tetragonal Zr₄IrGa (#124), neutral V(Zr) center, 24-atom supercell, elemental reference states by PET-MAD-S 1.6 (machine-learned potential) -> formation energy 2.64 eV
monoclinic HfPt₂S₃Se₃ (#8) by MACE-MPA-0+D3(BJ) (machine-learned potential) (remark: without LO-TO splitting) -> top zone-centre optical mode 323 cm^-1
Co₅Pt₆Cu, film, in (010) orientation,, approximately 11 Å in thickness, {110}-oriented in the parent tetragonal frame, nickel in place of the outermost cobalt by DFT-PBEsol -> near-Fermi-level density of states (DOS, window half-width ≈ 0.2 eV) 1.139 states/eV per atom, near-EF spin polarization -48.53 %, max. atomic spin moment ms 2.012 Bohr magnetons
tetragonal RhCu₈ (#139), Ag(Cu) center (next to 10 Cu and 2 Rh), 1/24 substitution by DFT-r2SCAN -> lattice parameter along the a axis 7.658 Å, cell length c 3.675 Å, average of the 12 shortest interatomic distances from the doping site 2.614 Å, atomic volume change ΔΩ/Ω0 1.907 %
orthorhombic AgAsS (#62) by r²SCAN+SOC -> calculated gap between the highest occupied and lowest unoccupied levels 0.084 eV
hexagonal Zr₃PtNi₂Zn₃ (#189) by SevenNet-0 (machine-learned potential) -> atomic volume 16.4 Å^3/atom
orthorhombic La₇Bi₃N₂(100) slab (#65), d_slab = 7.7 Å by HISS -> work function 2.63 eV
rhombohedral Mg₃Zn₃SeO₅ (#155) by PBEsol+D3 -> electron effective mass m* 0.18 m_e